DFT results

ZrRb2Br6 (I4/m), neutral vacant bromine site (5-fold site), 36-atom cell, μ_i = μ_i(pure element) by DFT (PBEsol) => ΔE_f 3.0 eV
Ni9Zn2Sb (P4/mmm), neutral Zn vacancy, 48-atom cell, from the pure elements by DFT (r2SCAN) => ΔE_f 2.4 eV
Sr2TeBr2 (R-3m), neutral H interstitial, 35-atom cell, from the pure elements by r2SCAN+D4 => ΔE_f 1.8 eV
Mo2Ru4CuAl (R-3m), neutral Ru vacancy (8-fold site), 32-atom cell, from the pure elements by PET-OMat-S (machine-learned potential) => ΔE_f 1.6 eV
ZnPt3Ca2 (R-3m), neutral vacant zinc site, 24-atom cell, μ_i = μ_i(pure element) by hybrid DFT (HSE06) (remark: doubtful: it includes the strain energy of another functional's geometry) => ΔE_f 1.9 eV
Pt5W (Cmmm), neutral vacant platinum site (site 2 of 3), supercell size: 36 atoms, chemical potential limit: Pt-rich by PET-OMat-S (machine-learned potential) => ΔE_f 1.3 eV
Pd2Sc3Ge4 (C2/m), neutral vacant scandium site (13-fold site), 27-atom cell, μ_i = μ_i(pure element) by DFT (PBEsol) => ΔE_f 3.3 eV
ordered GaP0.625Sb0.375 (R3), neutral phosphorus on the gallium site (next to 2 P and 2 Sb), 32-atom cell, μ_i = μ_i(pure element) by DFT-LDA (remark: doubtful: it includes the strain energy of another functional's geometry) => ΔE_f 1.5 eV